According to HISS+SOC, the (11-20) surface of KIrS2 (R3m) (16.6 Å film) has an electron affinity χ of 2.3 eV.
At the rMS-RPBEl level, a 2D sheet of CrSeBr (chromium selenide bromide) (P3m1) (3-layer slab) (remark: doubtful) shows an electron affinity χ of 3.9 eV.
According to SCAN+rVV10, the (010) surface of ordered K0.5Na0.5C (Pnma) (5.4 Å thin film) has an electron affinity χ of 0.6 eV.
At the DFT-r2SCAN level, the (110) surface of hafnium tungsten oxide HfWO4 (I41md) (9.6 Å thin film) shows an electron affinity χ of 4.3 eV.
According to DFT-r2SCAN, the (100) surface of Cd2Zn3S3Se2 (Imm2) (4.0 Å thin film) has an electron affinity χ of 3.4 eV.
According to DFT-HSE06, the (10-10) surface of lithium cerium antimonide Li3CeSb2 (P-3m1) (15.7 Å thin film) has an electron affinity χ of 3.7 eV.
At the DFT (LDA) level, the (101) surface of magnesium zirconium nitride MgZrN2 (I41/amd) (12.0 Å thin film) shows an electron affinity χ of 3.4 eV.
According to HISS+SOC, a 2D sheet of Sb2SeTe2 (P-1) (2-layer slab) has an electron affinity χ of 4.7 eV.